{"formula": "ordered ZnSe₀.₂₅S₀.₇₅", "sg": "P-43m", "case": "interstitial tantalum (Taᵢ), ordered alloy", "xc": "DD-RSH-CAM", "distance between Ta and its nearest neighbor S in the +5 charge state [angstrom]": 2.27, "distance between Ta and its nearest neighbor S in the +4 charge state [angstrom]": 2.56, "distance between Ta and its nearest neighbor S in the +3 charge state [angstrom]": 2.57, "distance between Ta and its nearest neighbor S in the +2 charge state [angstrom]": 2.62, "distance between Ta and its nearest neighbor Zn in the +1 charge state [angstrom]": 2.52, "distance between Ta and its nearest neighbor S in the -1 charge state [angstrom]": 2.44}